| formula | space group | theory | mean Bader atomic volume of cerium [Å³] | mean Bader atomic volume of iron [Å³] | mean Bader atomic volume of phosphorus [Å³] |
|---|---|---|---|---|---|
| Ce$_{2}$Fe$_{12}$P$_{7}$ | P$\bar{6}$, hexagonal | r2SCAN meta-GGA | 17.0 | 10.5 | 14.6 |